Task: estimate the r²SCAN result for SrLa5Ag6 (Cmmm).
Answer: R at λ = 450 nm 43 %, R at λ = 550 nm 57 %, R at λ = 633 nm 48 % and R at λ = 650 nm 48 %

Task: estimate the r²SCAN result for RbCuPu2S4 (Cmcm).
Answer: closest Cu–S contact distance 2.32 Å, closest Pu–S contact distance 2.75 Å and closest Rb–S contact distance 3.27 Å

Task: estimate the r²SCAN result for EuFeOSe (P4/nmm).
Answer: average imaginary part of the interband relative permittivity (800–2500 nm) 4.6

Q: What does r²SCAN give for CrNiPt3 (Cmcm)?
A: The g(E_F) is 0.86 per eV per atom.

Task: estimate the r²SCAN result for La2PdGa3 (Fmmm).
Answer: La 5d partial density of states at the Fermi level per eV per La atom 0.83, La 4f partial density of states at the Fermi level per eV per La atom 0.095, Pd 4d partial density of states at the Fermi level per eV per Pd atom 0.27, Ga 4s partial density of states at the Fermi level per eV per Ga atom 0.022 and Ga 4p partial density of states at the Fermi level per eV per Ga atom 0.58

Q: What does r²SCAN give for LaMoAsO (P4/nmm)?
A: The ΔE_f is -1.97 eV atom⁻¹.

Task: estimate the r²SCAN+U shifted to the HSE06 gap result for Ba2FeV2O9 (P2_1/m).
Answer: zero-frequency electronic refractive index 2.11, electronic dielectric constant 4.47, refractive index at 589 nm 2.32, long-wavelength Δn 0.127, Δn(589 nm) 0.314 and energy at which direct absorption first reaches 1 per micrometre 2.19 eV

Task: estimate the r²SCAN+rVV10 result for BaVSe3 (P2_1/m).
Answer: electron band mass 1.60 m_0

Task: estimate the r²SCAN result for K3Li2PtF9 (P-3m1).
Answer: calculated band gap E_g 3.21 eV

Q: What does r²SCAN give for Mg2Pt3Al (P-3m1)?
A: The absorptive part of the interband relative permittivity at 0.5 eV is 41, the absorptive part of the interband relative permittivity at 0.75 eV is 15, the absorptive part of the interband relative permittivity at 1 eV is 7.4, the absorptive part of the interband relative permittivity at 1.25 eV is 6.8, the absorptive part of the interband relative permittivity at 1.5 eV is 8.4 and the absorptive part of the interband relative permittivity at 2 eV is 10.

Task: estimate the r²SCAN result for Pd8Sb2Te (C2/m).
Answer: small-sphere absorption in water over the 400–700 nm range 21 μm²/μm³ and small-sphere absorption in water over the 700–1350 nm range 5.8 μm²/μm³

Q: What does r²SCAN+rVV10 give for Na2SnGeBr6 (R3)?
A: The hole effective mass in the ab plane is 0.63 m_0 and the hole effective mass along the c axis is 0.69 m_0.